Calculated properties

## otherwise H-covered Si(110), reaction Si3H8(g) → Si2H5* + SiH3* (dissociative adsorption) at two bonded surface atoms (bare Si and bare Si), 1.25 nm² cell
transition-state theory on HSE06-D3(BJ)//r²SCAN+rVV10 results
remark: r2SCAN+rVV10 missed its lab check on barriers; a lower path may exist
log10 of the rate constant of crossing the barrier in s⁻¹ (from the adsorbed state, 800 °C): 10.5
log10 of the rate constant of crossing the barrier in s⁻¹ (from the adsorbed state, 1000 °C): 10.8